Computed values

compound & symmetry & case & functional & remark & result \\
\hline
hexagonal Li2CuAgF4 & P-6m2 & m/n superlattice, m = 1, n = 1 & DFT (PBEsol) & - & density 5.400 g/cm3; average nearest-neighbor distance ⟨d_NN⟩ 2.085 angstrom; a 2.887 angstrom; c 11.13 angstrom; average distance between Ag and its 6 nearest neighbours 2.486 angstrom; average distance between Cu and its 6 nearest neighbours 2.238 angstrom \\
orthorhombic NaAgCl2 & Pmmn & m/n superlattice, m = 2, n = 2 & DFT (PBEsol) & - & density 3.985 g/cm3; average nearest-neighbor distance ⟨d_NN⟩ 2.732 angstrom; a 3.955 angstrom; b-axis length 5.516 angstrom; c 7.707 angstrom; average distance between Na and its 6 nearest neighbours 2.786 angstrom \\
trigonal NaBiTeSe & P3m1 & m/n superlattice, m = 4, n = 4 & DFT (PBE) & - & density 4.726 g/cm3; average nearest-neighbor distance ⟨d_NN⟩ 2.869 angstrom; a 5.174 angstrom; c 26.58 angstrom; average distance between Te and its 4 nearest neighbours 3.046 angstrom; average distance between Se and its 4 nearest neighbours 2.957 angstrom \\
TiVSiGe & Pmmm & 2 + 2 superlattice & r2SCAN meta-GGA & - & density 5.766 g/cm3; average nearest-neighbor distance ⟨d_NN⟩ 2.533 angstrom; a 3.496 angstrom; b-axis length 4.425 angstrom; c 14.86 angstrom; average distance between Si and its 12 nearest neighbours 2.730 angstrom \\
rhombohedral ordered Zn0.5Hg0.5HfO3 & R32 & m/n superlattice, m = 1, n = 1 & DFT (PBEsol) & - & density 9.691 g/cm3; average nearest-neighbor distance ⟨d_NN⟩ 2.030 angstrom; a 5.435 angstrom; c 14.45 angstrom; average distance between Hg and its 3 nearest neighbours 2.177 angstrom; average distance between Zn and its 3 nearest neighbours 1.944 angstrom \\
monoclinic Fe2CoNiB4 & Pm & m/n superlattice, m = 2, n = 2 & DFT (PBE) & - & density 7.166 g/cm3; average nearest-neighbor distance ⟨d_NN⟩ 1.961 angstrom; a 5.332 angstrom; b-axis length 2.982 angstrom; c 7.945 angstrom; lattice parameter β (conventional cell) 90.04 degrees \\
tetragonal Fe2Co4MnNi & P4/mmm & m/n superlattice, m = 1, n = 1 & DFT (PBEsol) & doubtful & density 9.097 g/cm3; average nearest-neighbor distance ⟨d_NN⟩ 2.455 angstrom; a 3.484 angstrom; c 6.934 angstrom; average distance between Ni and its 12 nearest neighbours 2.463 angstrom; average distance between Mn and its 12 nearest neighbours 2.456 angstrom \\
Ni2MnFe & P-6m2 & 1 + 1 superlattice & DFT (PBEsol) & - & density 9.064 g/cm3; average nearest-neighbor distance ⟨d_NN⟩ 2.437 angstrom; a 2.452 angstrom; c 8.027 angstrom; average distance between Fe and its 12 nearest neighbours 2.466 angstrom; average distance between Mn and its 12 nearest neighbours 2.442 angstrom \\
triclinic Sr2SeSO6 & P-1 & m/n superlattice, m = 2, n = 2 & DFT (PBEsol) & - & density 4.385 g/cm3; average nearest-neighbor distance ⟨d_NN⟩ 1.822 angstrom; a 4.415 angstrom; b-axis length 6.399 angstrom; c 10.70 angstrom; average distance between S and its 3 nearest neighbours 1.543 angstrom \\